Relaxed structures from a DFT study of interstitial C near the interface of Al2O3 on 4H-SiC(0001)

They can include metastable forms and reference structures, such as a clean host or a free molecule. Learned potentials proposed many of the starting structures, and made any amorphous part.

A periodic cell (Al50C76H4O81Si75, charge -1, net moment 1 μB), relaxed in r2SCAN:
286
Lattice="11.0974 0 0 -0.4268 11.0892 0 0.2194 0.2714 24.2736" pbc="T T T"
C 8.169 0.75 0.101
C 10.307 3.024 0.187
C 7.301 3.712 0.203
C 4.284 4.439 0.153
C 6.467 6.643 0.174
C 0.432 8.201 0.205
C 5.572 9.597 0.21
C -0.356 11.079 0.21
C 5.173 1.49 0.321
C 2.25 2.306 0.3
C 1.274 5.168 0.278
C 3.429 7.512 0.267
C 8.642 8.874 0.27
C 9.446 5.951 0.394
C 2.596 10.465 0.409
Si 4.738 6.176 0.741
Si 6.482 0.234 0.801
Si 0.468 1.784 0.754
Si 8.603 2.482 0.762
Si 5.601 3.254 0.825
Si 1.682 6.972 0.79
Si 6.875 8.37 0.8
Si 8.998 10.642 0.828
Si 2.633 4.025 0.948
Si 7.721 5.426 0.859
Si 0.873 9.86 0.931
Si 3.496 1.069 1.018
Si 10.681 4.685 0.962
Si 9.903 7.664 0.962
Si 3.926 9.183 0.954
C 6.463 0.271 2.728
C 0.496 1.75 2.704
C 8.591 2.488 2.708
C 5.594 3.247 2.743
C 4.731 6.205 2.695
C 1.748 6.928 2.729
C 6.894 8.405 2.723
C 9.019 10.633 2.739
C 2.613 3.995 2.809
C 10.715 4.706 2.824
C 7.723 5.448 2.763
C 9.875 7.673 2.828
C 3.888 9.176 2.814
C 0.907 9.89 2.805
C 3.476 1.046 2.853
Si 1.753 0.532 3.41
Si 9.87 1.272 3.357
Si 6.887 2.005 3.356
Si 3.908 2.774 3.433
Si 0.902 3.473 3.403
Si 8.995 4.208 3.395
Si 6.014 4.973 3.373
Si 3.039 5.727 3.387
Si 0.056 6.437 3.423
Si 8.156 7.173 3.396
Si 5.181 7.916 3.373
Si 2.18 8.649 3.408
Si 10.289 9.405 3.413
Si 7.311 10.133 3.37
Si 4.341 10.889 3.426
C 1.754 0.532 5.303
C 9.868 1.277 5.274
C 6.875 2.007 5.275
C 3.897 2.76 5.318
C 0.907 3.48 5.3
C 9.003 4.223 5.296
C 6.016 4.974 5.284
C 3.04 5.717 5.295
C 0.057 6.444 5.314
C 8.153 7.184 5.297
C 5.173 7.919 5.285
C 2.183 8.655 5.305
C 10.29 9.411 5.303
C 7.304 10.137 5.279
C 4.322 10.883 5.312
Si 6.455 0.282 5.919
Si 3.464 1.028 5.927
Si 0.474 1.761 5.921
Si 8.577 2.5 5.912
Si 5.607 3.25 5.922
Si 2.613 3.99 5.927
Si 10.718 4.715 5.921
Si 7.725 5.46 5.918
Si 4.745 6.201 5.93
Si 1.76 6.936 5.939
Si 9.864 7.681 5.919
Si 6.875 8.416 5.923
Si 3.895 9.152 5.927
Si 0.903 9.892 5.924
Si 9.007 10.642 5.91
C 6.441 0.279 7.81
C 3.461 1.029 7.813
C 0.476 1.762 7.808
C 8.567 2.503 7.812
C 5.605 3.252 7.816
C 2.614 3.988 7.82
C 10.719 4.72 7.813
C 7.732 5.467 7.809
C 4.744 6.202 7.831
C 1.761 6.933 7.829
C 9.864 7.689 7.801
C 6.868 8.419 7.82
C 3.889 9.156 7.826
C 0.906 9.887 7.811
C 9.003 10.644 7.799
Si 8.136 0.772 8.44
Si 5.173 1.526 8.44
Si 2.185 2.264 8.443
Si 10.281 2.99 8.427
Si 9.438 5.97 8.439
Si 8.577 8.916 8.441
Si 10.72 11.118 8.427
Si 7.302 3.76 8.466
Si 4.323 4.474 8.466
Si 1.331 5.209 8.459
Si 6.458 6.69 8.469
Si 3.465 7.436 8.472
Si 0.474 8.16 8.45
Si 5.591 9.646 8.479
Si 2.608 10.393 8.452
C 8.11 0.767 10.338
C 5.164 1.536 10.315
C 10.268 2.983 10.309
C 9.455 5.991 10.313
C 0.483 8.152 10.348
C 8.572 8.927 10.323
C 10.72 11.108 10.312
C 2.185 2.272 10.35
C 7.304 3.78 10.391
C 4.321 4.466 10.379
C 1.333 5.198 10.366
C 6.466 6.686 10.365
C 3.458 7.437 10.378
C 5.577 9.641 10.399
C 2.602 10.405 10.353
Si 3.466 1.046 10.945
Si 0.466 1.753 10.894
Si 8.552 2.491 10.878
Si 10.696 4.724 10.935
Si 0.901 9.875 10.947
Si 8.993 10.648 10.912
Si 6.39 0.285 11.008
Si 5.604 3.236 11.007
Si 2.611 3.986 10.98
Si 7.792 5.522 11.044
Si 4.759 6.204 10.974
Si 1.753 6.911 10.983
Si 9.859 7.713 10.966
Si 6.875 8.41 11.015
Si 3.864 9.165 11.011
H 0.482 1.712 12.369
O 8.448 2.423 12.536
O 10.612 4.694 12.521
H 4.728 6.183 12.468
O 9.082 10.743 12.549
O 6.167 0.362 12.64
O 3.538 1.117 12.609
O 1.848 6.879 12.65
O 9.766 7.903 12.621
O 6.937 8.274 12.613
O 0.879 9.695 12.595
O 5.602 3.119 12.673
O 2.7 3.99 12.668
O 8.054 5.674 12.682
O 3.702 9.284 12.669
Al 9.342 4.22 13.643
Al 8.155 7.463 13.586
Al 4.241 10.963 13.605
Al 9.567 1.093 13.73
Al 6.97 2.4 13.68
Al 2.061 8.529 13.673
Al 10.215 9.476 13.684
Al 3.642 2.702 13.751
Al 2.546 5.441 13.954
O 10.288 2.691 14.106
O 10.52 11.198 14.382
O 7.949 1.058 14.587
O 7.739 3.802 14.582
O 8.762 8.935 14.633
O 4.812 1.659 14.686
O 2.049 1.843 14.718
O 2.731 10.239 14.674
O 3.841 4.31 14.807
O 2.885 7.107 14.761
O 0.519 8.822 14.784
Al 1.119 11.145 14.872
Al 0.657 2.906 15.011
O 1.223 4.633 14.966
O 9.753 5.309 15.046
O 7.621 6.871 15.244
O 5.207 10.364 15.175
Al 7.906 5.18 15.73
Al 6.684 11.193 15.769
Al 0.115 5.567 16.007
Al 3.862 9.609 16.118
Al 8.193 8.437 16.249
Al 4.701 1.373 16.411
Al 4.4 4.398 16.477
Al 2.84 7.186 16.53
O 10.97 2.464 16.578
O 0.971 6.955 16.646
Al 0.395 8.686 16.601
O 0.614 10.78 16.611
O 6.216 4.41 16.721
O 6.407 1.432 16.846
O 4.542 7.99 16.817
O 2.336 8.928 16.943
O 7.409 10.06 16.897
O 9.755 8.53 17.175
O 3.533 11.049 17.189
O 4.058 2.798 17.277
O 8.876 5.099 17.302
O 3.219 5.552 17.32
Al 0.238 1.077 17.608
Al 6.875 2.984 17.656
Al 10.024 3.612 17.718
O 0.333 4.763 17.666
O 7.332 7.49 17.723
Al 1.879 10.542 17.904
O 8.551 2.63 18.034
Al 5.648 7.811 18.191
O 1.897 1.233 18.269
Al 8.665 6.498 18.395
Al 1.85 5.216 18.493
O 9.696 11.222 18.513
O 0.651 9.162 18.646
Al 7.132 10.338 18.682
Al 3.3 2.177 18.791
O 5.56 9.533 18.863
Al 9.936 9.122 19.04
O 10.666 2.567 19.126
O 6.216 3.471 19.306
O 2.343 3.626 19.34
Al 9.161 1.432 19.377
O 5.394 6.44 19.432
O 9.872 7.245 19.429
O 7.394 0.848 19.498
O 4.699 1.138 19.497
O 8.208 9.336 19.611
O 1.727 6.554 19.703
O 8.174 5.481 19.759
Al 1.739 8.361 19.83
Al 4.215 10.319 19.75
O 2.378 10.563 19.767
Al 6.506 5.111 19.941
O 3.546 8.396 19.914
Al 0.836 3.107 20.189
Al 6.021 2.035 20.382
C 2.146 0.434 20.672
Al 4.337 7.054 20.796
O 0.381 4.652 20.859
Al 9.503 6.23 20.965
O 10.257 9.628 20.978
O 9.539 0.995 21.133
Al 11.275 0.456 21.434
Al 8.507 9.152 21.408
O 4.557 2.72 21.503
Al 1.364 5.996 21.488
O 4.419 10.3 21.521
O 3.409 5.686 21.574
O 8.231 7.341 21.638
O 1.548 8.786 21.558
O 0.554 2.318 21.73
O 5.656 7.848 21.738
O 7.227 2.286 21.779
O 6.442 5.092 21.765
O 10.949 6.979 21.843
Al 3.27 1.458 22.027
O 9.256 4.576 22.024
O 7.18 10.283 21.956
Al 8.233 0.853 22.346
Al 2.908 9.578 22.284
Al 10.91 3.849 22.542
Al 7.669 3.907 22.511
Al 3.997 4.197 22.535
Al 6.822 6.759 22.492
Al -0.06 8.724 22.518
Al 5.672 9.506 22.527
O 2.814 2.786 23.135
O 1.251 5.096 23.111
O 3.651 8.257 23.14
O 9.252 9.06 23.128
O -0.037 10.953 23.075
O 2.752 11.084 23.205
H 5.365 1.77 23.5
H 9.743 6.258 23.582

A periodic cell (Al50C76H4O81Si75, charge -3, net moment 1 μB), relaxed in r2SCAN:
286
Lattice="11.0974 0 0 -0.4268 11.0892 0 0.2194 0.2714 24.2736" pbc="T T T"
C 8.186 0.779 0.111
C 0.072 0.026 0.223
C 7.307 3.729 0.225
C 4.297 4.439 0.178
C 6.493 6.646 0.216
C 0.44 8.221 0.206
C 5.586 9.61 0.197
C 5.185 1.503 0.331
C 2.254 2.319 0.317
C 10.297 3.094 0.27
C 1.284 5.202 0.31
C 3.435 7.504 0.285
C 8.653 8.901 0.273
C 2.619 10.457 0.331
C 9.459 5.981 0.425
Si 6.497 0.249 0.792
Si 0.459 1.826 0.754
Si 8.612 2.512 0.785
Si 5.61 3.262 0.839
Si 4.75 6.179 0.752
Si 1.686 6.999 0.81
Si 6.889 8.384 0.8
Si 9.007 10.666 0.832
Si 7.738 5.437 0.884
Si 3.929 9.19 0.924
Si 0.892 9.879 0.89
Si 3.497 1.059 0.992
Si 2.638 4.041 0.953
Si 10.694 4.725 1.012
Si 9.92 7.696 0.958
C 6.47 0.28 2.73
C 0.498 1.767 2.716
C 8.59 2.5 2.735
C 4.738 6.21 2.709
C 6.899 8.418 2.729
C 9.023 10.649 2.748
C 3.478 1.044 2.84
C 5.6 3.253 2.758
C 2.616 4.005 2.821
C 7.732 5.455 2.787
C 1.749 6.943 2.752
C 9.882 7.692 2.836
C 3.895 9.181 2.8
C 0.918 9.908 2.789
C 10.722 4.732 2.868
Si 1.754 0.543 3.401
Si 9.875 1.286 3.363
Si 6.89 2.011 3.364
Si 3.909 2.776 3.425
Si 0.905 3.486 3.414
Si 9.001 4.218 3.413
Si 6.019 4.98 3.381
Si 3.041 5.738 3.392
Si 0.06 6.46 3.441
Si 8.164 7.186 3.397
Si 5.185 7.925 3.366
Si 2.184 8.665 3.4
Si 10.299 9.422 3.405
Si 7.317 10.144 3.369
Si 4.345 10.893 3.412
C 1.754 0.541 5.301
C 9.869 1.286 5.283
C 6.874 2.013 5.282
C 3.896 2.764 5.317
C 0.908 3.487 5.313
C 9.003 4.229 5.313
C 6.016 4.979 5.29
C 3.039 5.723 5.301
C 0.055 6.456 5.33
C 8.155 7.191 5.3
C 5.173 7.926 5.281
C 2.184 8.665 5.303
C 10.293 9.421 5.301
C 7.306 10.145 5.28
C 4.322 10.889 5.306
Si 6.454 0.288 5.914
Si 3.463 1.033 5.92
Si 0.475 1.767 5.925
Si 8.576 2.507 5.918
Si 5.606 3.255 5.921
Si 2.613 3.995 5.929
Si 10.718 4.723 5.929
Si 7.725 5.467 5.921
Si 4.744 6.208 5.925
Si 1.76 6.944 5.938
Si 9.863 7.692 5.919
Si 6.875 8.423 5.916
Si 3.894 9.159 5.919
Si 0.904 9.901 5.92
Si 9.009 10.65 5.908
C 6.438 0.284 7.802
C 3.457 1.032 7.808
C 0.473 1.765 7.814
C 8.563 2.508 7.814
C 5.601 3.257 7.814
C 2.609 3.99 7.823
C 10.714 4.722 7.82
C 7.727 5.47 7.81
C 4.74 6.206 7.822
C 1.755 6.935 7.827
C 9.858 7.693 7.8
C 6.865 8.423 7.808
C 3.885 9.16 7.816
C 0.902 9.892 7.808
C 9 10.649 7.798
Si 8.133 0.777 8.438
Si 5.168 1.529 8.433
Si 2.183 2.265 8.448
Si 10.274 2.99 8.435
Si 9.432 5.973 8.441
Si 0.468 8.164 8.445
Si 8.572 8.921 8.435
Si 2.604 10.398 8.446
Si 10.715 11.121 8.431
Si 7.297 3.762 8.469
Si 4.318 4.479 8.46
Si 1.324 5.21 8.465
Si 6.451 6.695 8.46
Si 3.459 7.436 8.46
Si 5.59 9.65 8.461
C 8.105 0.771 10.329
C 5.158 1.538 10.302
C 10.254 2.976 10.315
C 9.442 5.989 10.311
C 6.453 6.69 10.346
C 0.47 8.151 10.334
C 8.563 8.928 10.311
C 2.597 10.404 10.342
C 10.713 11.106 10.315
C 2.184 2.269 10.358
C 7.293 3.78 10.392
C 4.311 4.471 10.365
C 1.317 5.193 10.372
C 3.446 7.431 10.356
C 5.577 9.643 10.366
Si 0.459 1.752 10.902
Si 8.535 2.49 10.906
Si 10.674 4.716 10.945
Si 0.895 9.869 10.943
Si 8.98 10.646 10.912
Si 6.389 0.286 10.986
Si 3.469 1.041 10.953
Si 5.589 3.24 10.995
Si 2.606 3.988 10.985
Si 7.773 5.526 11.04
Si 4.75 6.207 10.962
Si 1.739 6.913 10.976
Si 9.846 7.712 10.959
Si 6.866 8.412 10.999
Si 3.868 9.155 10.969
H 0.478 1.716 12.375
O 10.549 4.656 12.524
H 4.726 6.191 12.452
O 9.037 10.73 12.542
O 6.166 0.354 12.61
O 3.576 1.095 12.616
O 8.407 2.415 12.559
O 1.811 6.883 12.63
O 9.738 7.889 12.605
O 6.913 8.277 12.594
O 3.76 9.248 12.61
O 0.877 9.679 12.579
O 5.546 3.126 12.656
O 2.717 3.989 12.665
O 7.995 5.69 12.667
Al 4.256 10.834 13.532
Al 8.109 7.433 13.581
Al 9.531 1.06 13.75
Al 3.735 2.717 13.733
Al 9.311 4.145 13.676
Al 1.995 8.478 13.691
Al 10.181 9.43 13.699
Al 6.857 2.349 13.755
Al 2.544 5.388 13.993
O 10.283 2.643 14.134
O 10.516 11.163 14.335
O 7.92 1.02 14.598
O 7.691 3.772 14.579
O 8.715 8.899 14.619
O 2.707 10.173 14.559
O 2.067 1.811 14.703
O 4.97 1.766 14.696
O 2.892 7.061 14.725
O 0.455 8.72 14.741
O 3.832 4.286 14.829
Al 1.13 11.125 14.819
Al 0.665 2.86 15.049
O 1.191 4.596 14.951
O 9.709 5.281 15.029
O 5.225 10.274 15.048
O 7.566 6.832 15.225
Al 7.851 5.143 15.747
Al 6.626 11.157 15.766
Al 0.071 5.544 15.991
Al 3.884 9.565 16.038
Al 8.153 8.385 16.245
Al 4.671 1.462 16.436
Al 4.345 4.36 16.542
Al 2.829 7.162 16.5
O 0.593 10.679 16.512
O 10.993 2.413 16.614
O 0.963 6.917 16.605
Al 0.368 8.646 16.602
O 6.181 4.371 16.731
O 4.543 7.974 16.846
O 2.326 8.886 16.762
O 6.387 1.395 16.868
O 7.36 10.009 16.871
O 3.547 11.054 16.951
O 9.713 8.432 17.143
O 8.829 5.056 17.294
O 3.192 5.563 17.296
O 3.989 2.797 17.353
Al 0.252 0.944 17.54
O 0.272 4.775 17.627
Al 6.865 2.956 17.681
O 7.311 7.423 17.714
Al 10.033 3.574 17.772
Al 1.969 10.47 17.76
O 8.543 2.593 18.004
O 1.913 1.094 18.133
Al 5.657 7.785 18.224
Al 8.672 6.457 18.382
O 9.627 11.238 18.435
Al 1.785 5.26 18.476
O 0.614 9.115 18.559
Al 7.177 10.32 18.665
O 5.593 9.489 18.889
Al 3.071 2.119 19.002
Al 9.968 9.022 19.081
O 10.604 2.656 19.242
O 2.773 9.997 19.226
O 6.247 3.477 19.338
O 2.255 3.726 19.263
Al 9.193 1.44 19.371
O 9.905 7.175 19.398
O 7.393 0.824 19.513
O 4.7 1.186 19.479
O 5.408 6.459 19.521
O 8.202 9.266 19.573
O 1.754 6.636 19.653
Al 4.35 10.482 19.673
O 8.197 5.466 19.773
Al 1.856 8.514 19.805
Al 6.534 5.116 19.961
Al 0.882 3.04 20.324
Al 6.033 2.044 20.408
O 3.491 8.232 20.599
C 1.962 1.313 20.684
O 0.402 4.696 20.889
O 10.206 9.521 20.923
Al 9.585 6.246 20.957
Al 4.451 6.921 21.039
O 9.577 0.937 21.104
Al 1.427 6.024 21.431
Al 8.526 9.152 21.381
O 1.449 9.124 21.483
O 4.538 10.394 21.458
Al 0.243 0.769 21.56
O 4.668 2.655 21.604
O 3.449 5.537 21.612
O 8.304 7.344 21.639
O 7.312 2.322 21.775
O 6.46 5.129 21.796
O -0.058 7.03 21.835
O 5.761 7.871 21.87
Al 3.299 1.407 22.047
O 0.246 2.511 21.985
O 7.253 10.32 21.956
O 9.235 4.71 22.096
Al 3.056 9.383 22.056
Al 8.305 0.884 22.332
Al -0.039 8.808 22.449
Al 7.687 3.938 22.523
Al 6.939 6.772 22.543
Al 5.754 9.582 22.493
Al 10.866 4.046 22.622
Al 4.029 4.109 22.57
O 3.57 8.093 23.14
O 9.262 9.076 23.139
O 2.856 10.949 23.123
O -0.065 10.997 23.084
O 2.831 2.761 23.159
O 1.244 5.168 23.151
H 5.39 1.788 23.51
H 9.762 6.293 23.613

A periodic cell (Al50C76H4O81Si75), relaxed in r2SCAN:
286
Lattice="11.0974 0 0 -0.4268 11.0892 0 0.2194 0.2714 24.2736" pbc="T T T"
C 8.161 0.738 0.088
C 10.323 3.004 0.144
C 4.216 4.443 0.113
C 7.286 3.695 0.178
C 6.449 6.626 0.167
C 0.428 8.181 0.194
C 5.569 9.589 0.194
C -0.37 11.075 0.181
C 5.149 1.477 0.297
C 1.306 5.151 0.287
C 3.424 7.508 0.278
C 8.636 8.857 0.254
C 2.557 10.469 0.349
C 2.24 2.287 0.416
C 9.434 5.934 0.378
Si 8.596 2.474 0.744
Si 4.713 6.16 0.74
Si 6.465 0.23 0.787
Si 0.46 1.767 0.796
Si 5.557 3.249 0.775
Si 1.69 6.963 0.798
Si 6.864 8.355 0.792
Si 8.991 10.628 0.816
Si 10.687 4.673 0.924
Si 7.706 5.41 0.851
Si 3.915 9.186 0.931
Si 0.856 9.851 0.912
Si 3.493 1.044 1.031
Si 2.634 4.015 1.023
Si 9.893 7.646 0.958
C 6.457 0.267 2.717
C 0.48 1.741 2.726
C 8.59 2.484 2.691
C 5.579 3.244 2.716
C 4.722 6.198 2.696
C 1.742 6.923 2.732
C 6.887 8.399 2.715
C 9.013 10.626 2.728
C 10.718 4.699 2.798
C 7.715 5.438 2.754
C 9.868 7.665 2.821
C 3.879 9.18 2.798
C 0.896 9.886 2.791
C 3.474 1.024 2.865
C 2.61 3.992 2.859
Si 6.877 2.005 3.339
Si 1.747 0.522 3.418
Si 9.859 1.264 3.365
Si 3.907 2.76 3.443
Si 0.892 3.467 3.419
Si 8.993 4.203 3.384
Si 6.004 4.964 3.368
Si 3.037 5.729 3.408
Si 0.051 6.431 3.42
Si 8.146 7.165 3.393
Si 5.173 7.913 3.366
Si 2.174 8.65 3.405
Si 10.281 9.399 3.411
Si 7.304 10.129 3.365
Si 4.34 10.882 3.435
C 1.75 0.529 5.31
C 9.86 1.273 5.28
C 6.871 2.008 5.267
C 3.896 2.754 5.327
C 0.9 3.478 5.311
C 9.001 4.221 5.29
C 6.011 4.971 5.282
C 3.037 5.72 5.309
C 0.052 6.442 5.313
C 8.148 7.183 5.297
C 5.169 7.921 5.284
C 2.181 8.657 5.306
C 10.286 9.409 5.304
C 7.302 10.137 5.279
C 4.324 10.88 5.322
Si 6.456 0.283 5.925
Si 3.463 1.024 5.937
Si 0.469 1.757 5.929
Si 8.571 2.5 5.915
Si 5.605 3.248 5.925
Si 2.611 3.988 5.934
Si 10.713 4.715 5.927
Si 7.721 5.458 5.918
Si 4.744 6.203 5.934
Si 1.757 6.938 5.945
Si 9.859 7.68 5.923
Si 6.872 8.418 5.928
Si 3.893 9.152 5.936
Si 0.899 9.891 5.931
Si 9.004 10.64 5.918
C 6.446 0.285 7.824
C 3.461 1.029 7.827
C 0.476 1.762 7.819
C 8.565 2.506 7.821
C 5.604 3.254 7.82
C 2.613 3.99 7.829
C 10.716 4.723 7.818
C 7.73 5.469 7.813
C 4.745 6.207 7.838
C 1.76 6.937 7.838
C 9.861 7.691 7.811
C 6.868 8.427 7.833
C 3.889 9.161 7.84
C 0.905 9.889 7.822
C 9.005 10.647 7.813
Si 5.174 1.53 8.449
Si 10.282 2.993 8.43
Si 9.437 5.97 8.447
Si 10.722 11.12 8.443
Si 8.142 0.776 8.459
Si 2.186 2.266 8.453
Si 7.298 3.763 8.472
Si 4.325 4.478 8.467
Si 1.328 5.212 8.464
Si 6.458 6.695 8.475
Si 3.466 7.441 8.481
Si 0.472 8.163 8.458
Si 8.579 8.924 8.457
Si 5.591 9.656 8.495
Si 2.606 10.395 8.468
C 5.167 1.543 10.328
C 10.274 2.987 10.311
C 9.455 5.99 10.326
C 8.58 8.94 10.348
C 10.73 11.111 10.335
C 8.126 0.776 10.375
C 2.189 2.279 10.366
C 7.299 3.786 10.4
C 4.324 4.477 10.38
C 1.33 5.202 10.374
C 6.468 6.698 10.375
C 3.46 7.448 10.394
C 0.484 8.154 10.357
C 5.581 9.662 10.433
C 2.6 10.409 10.379
Si 0.469 1.762 10.908
Si 8.563 2.512 10.888
Si 6.403 0.313 11.029
Si 3.47 1.054 10.96
Si 5.595 3.246 11.019
Si 2.617 3.997 10.981
Si 10.696 4.721 10.95
Si 4.761 6.212 10.98
Si 1.753 6.914 10.984
Si 9.864 7.712 10.975
Si 6.881 8.421 11.028
Si 3.866 9.177 11.036
Si 0.901 9.869 10.973
Si 9.015 10.658 10.958
Si 7.788 5.525 11.05
H 0.477 1.728 12.387
O 10.598 4.646 12.538
H 4.729 6.184 12.476
O 3.563 1.134 12.627
O 8.472 2.501 12.55
O 9.784 7.883 12.633
O 6.947 8.289 12.628
O 0.871 9.652 12.632
O 9.173 10.759 12.606
O 6.204 0.461 12.679
O 5.57 3.118 12.7
O 2.729 4.021 12.666
O 8.042 5.667 12.694
O 1.843 6.877 12.653
O 3.697 9.315 12.7
Al 6.981 2.337 13.64
Al 9.298 4.156 13.625
Al 8.17 7.458 13.571
Al 4.243 11.018 13.627
Al 2.07 8.528 13.668
Al 10.289 9.436 13.73
Al 9.652 1.034 13.839
Al 3.697 2.743 13.757
Al 2.574 5.458 13.918
O 10.288 2.663 14.193
O 10.618 11.142 14.527
O 7.998 1.039 14.604
O 7.702 3.756 14.592
O 8.801 8.913 14.637
O 2.083 1.967 14.677
O 2.945 7.13 14.713
O 2.726 10.313 14.715
O 4.761 1.652 14.789
O 3.83 4.311 14.832
O 1.22 4.689 14.932
O 0.525 8.681 14.852
Al 1.646 0.25 14.987
Al 0.683 2.971 15.022
O 9.7 5.301 15.037
O 5.254 10.356 15.128
O 7.584 6.879 15.226
Al 7.821 5.174 15.676
Al 6.692 11.203 15.772
Al 0.078 5.578 15.93
Al 3.932 9.631 16.068
Al 8.188 8.399 16.219
Al 4.686 1.41 16.547
Al 4.359 4.373 16.513
Al 2.989 7.184 16.458
Al 0.421 8.451 16.627
O 11.119 2.541 16.651
O 6.162 4.415 16.685
O 1.121 6.817 16.721
O 1.407 0.209 16.822
O 4.603 8.04 16.791
O 2.354 8.898 16.824
O 6.423 1.442 16.87
O 7.445 10.043 16.871
O 9.778 8.42 17.147
O 8.68 5.006 17.279
O 3.287 5.618 17.279
O 3.643 10.985 17.268
O 4.065 2.808 17.465
Al 6.938 3.044 17.56
O 0.112 4.896 17.62
Al 9.97 3.632 17.67
O 7.337 7.489 17.726
Al 0.389 1.279 17.843
Al 2.016 10.338 17.834
O 8.578 2.56 17.997
Al 5.651 7.795 18.201
Al 1.707 5.449 18.279
Al 8.637 6.433 18.373
O 0.669 9.092 18.521
Al 7.177 10.237 18.636
O 9.878 11.242 18.57
O 5.6 9.512 18.899
Al 9.969 9.02 19.017
O 10.678 2.621 19.112
O 2.236 3.927 19.057
Al 9.253 1.407 19.339
O 1.921 1.515 19.251
Al 3.535 2.596 19.263
O 6.259 3.409 19.279
O 7.546 0.747 19.422
O 5.418 6.402 19.419
O 9.86 7.181 19.411
O 1.589 6.639 19.635
O 8.269 9.297 19.582
O 2.369 10.505 19.624
O 4.822 1.13 19.669
O 8.191 5.418 19.749
Al 1.769 8.403 19.815
O 3.562 8.364 19.789
Al 4.234 10.33 19.766
Al 6.517 5.068 19.944
Al 0.979 3.15 20.058
Al 6.354 1.841 20.164
C 1.983 0.461 20.337
Al 4.345 7.077 20.745
O 0.418 4.592 20.902
Al 9.492 6.167 20.958
O 10.265 9.552 20.953
O 9.56 1.032 21.134
O 3.548 2.986 21.093
Al 11.209 0.278 21.317
Al 1.367 6.02 21.389
Al 8.499 9.086 21.398
O 3.288 5.845 21.494
O 1.557 8.831 21.534
O 4.383 10.187 21.521
O 0.801 2.25 21.647
O 8.23 7.288 21.633
O 7.181 2.223 21.727
O 6.476 5.057 21.741
O 5.662 7.815 21.72
O 10.955 6.923 21.855
O 7.183 10.254 21.912
Al 2.596 1.559 21.981
O 9.27 4.488 21.99
Al 8.242 0.813 22.358
Al 2.902 9.582 22.354
Al 10.941 3.775 22.487
Al 7.655 3.87 22.491
Al 3.448 4.318 22.547
Al 6.804 6.71 22.489
Al -0.047 8.655 22.526
Al 5.665 9.47 22.518
O -0.058 10.998 23.02
O 1.504 5.025 23.077
O 9.26 9.045 23.106
O 2.614 11.132 23.122
O 3.651 8.238 23.154
O 2.808 2.724 23.285
H 5.261 1.714 23.479
H 9.717 6.248 23.566
